Simulation summary

- trigonal YSiTe3 in No. 162, two-dimensional crystal, 1L nanosheet: HSE06+D3 mean distance to the nearest neighbour 2.589 Å, height between the outermost atoms 3.869 Å, lattice constant a 7.243 Å
- orthorhombic ordered Mg0.5Zn0.5S (010) surface in No. 26, 20.3 Å slab: hybrid DFT (HSE06) mean distance to the nearest neighbour 2.363 Å, distance between the film's outermost nuclei 18.41 Å, shortest distance between two atoms 2.329 Å
- orthorhombic V3W2Mo3 (010) surface in No. 71, 6.5 Å slab: DFT (r2SCAN) mean distance to the nearest neighbour 2.627 Å, distance between the film's outermost nuclei 4.341 Å, shortest distance between two atoms 2.583 Å
- tetragonal CsNaSb (100) surface in No. 139, 10.9 Å slab: DFT (r2SCAN) mean distance to the nearest neighbour 3.286 Å, distance between the film's outermost nuclei 9.710 Å, shortest distance between two atoms 2.855 Å
- Cs2UBr6 in Fm-3m, (111) surface, 19.1 Å film: DFT (PBEsol) mean distance to the nearest neighbour 2.986 Å, distance between the film's outermost nuclei 15.88 Å, shortest distance between two atoms 2.741 Å
- Ti4Nb2Mo, (001)-oriented film, film thickness ca. 12 Å, Miller–Bravais indices {11-20} in the hexagonal parent, V substitution at the outermost Nb positions: DFT (PBEsol) mean distance to the nearest neighbour 2.551 Å, height between the outermost atoms 10.29 Å, distance from a replaced site to the nearest atom of the rest of the film 2.377 Å
- tetragonal Zr4NbZn5 (110) surface in No. 123, 9.5 Å slab: DFT (r2SCAN) mean distance to the nearest neighbour 2.730 Å, distance between the film's outermost nuclei 7.683 Å, shortest distance between two atoms 2.491 Å
- SrCl4 in P-1, (100) surface, 15.3 Å film: DFT (r2SCAN) mean distance to the nearest neighbour 2.502 Å, distance between the film's outermost nuclei 14.16 Å, shortest distance between two atoms 2.075 Å
- tetragonal PtNi2Cu5 (100) surface in No. 139, 5.4 Å slab: DFT (PBEsol) mean distance to the nearest neighbour 2.460 Å, distance between the film's outermost nuclei 3.784 Å, shortest distance between two atoms 2.411 Å
- Sc2Ag2C in R-3m, (11-20) surface, 9.7 Å film: DFT (r2SCAN) mean distance to the nearest neighbour 2.397 Å, distance between the film's outermost nuclei 8.249 Å, shortest distance between two atoms 2.119 Å
- ThCr2Si2-type ErFe2Ge2 (100) surface, 3.9 Å slab: DFT (PBEsol) mean distance to the nearest neighbour 2.453 Å, distance between the film's outermost nuclei 2.764 Å, shortest distance between two atoms 2.376 Å
- rhombohedral HgSbAs (11-20) surface in No. 160, 9.7 Å slab: DFT (PBEsol) mean distance to the nearest neighbour 2.747 Å, distance between the film's outermost nuclei 8.455 Å, shortest distance between two atoms 2.600 Å